| formula | symmetry | theory | remark | lowest optical phonon frequency at Γ (imaginary shown as negative) [cm^-1] |
|---|---|---|---|---|
| Pt₇Ag₅ | No. 10 | PET-OMAD-S (machine-learned potential) | - | 75.62 |
| In7GaSe8 | R3m | PET-MAD-S 1.6+D3(BJ) (machine-learned potential) | - | 38.84 |
| VRuAg₂ | No. 129 | PET-OMAD-S (machine-learned potential) | - | 57.05 |
| CsMoTeO₆ | No. 149 | PET-OMat-S (machine-learned potential) | - | 51.03 |
| YBiSe | No. 129 | MACE-MPA-0 (machine-learned potential) | - | 44.66 |
| RhGaSe₃ | No. 11 | rVV10 | - | 31.17 |
| PdAuAg | No. 5 | EAM (force field) | - | 66.64 |
| Sr₂TeBr₂ | No. 166 | rVV10 | - | 55.10 |
| PdNiCu | No. 107 | EAM (force field) | - | 128.0 |
| TiTaWAl | P4mm | PBEsol | - | 131.7 |
| La₃AuGa₃Ge₂ | No. 189 | PET-MAD-S 1.6 (machine-learned potential) | - | 10.90 |
| Rh₂CoSe₆ | No. 12 | MACE-MPA-0 (machine-learned potential) | - | 67.40 |
| MnIr₂Ni₆ | No. 2 | PET-OMat-S (machine-learned potential) | not the ground state | 112.2 |
| Au₅Cu₄ | No. 139 | EAM (force field) | doubtful: it relaxed to a cell whose proportions differ from the given one's by over 8% | 70.43 |
| Ti₂Ru₅Al₃ | No. 10 | PBEsol | - | 136.0 |
| Zr₂ZnAl | No. 38 | MACE-MPA-0 (machine-learned potential) | - | 107.5 |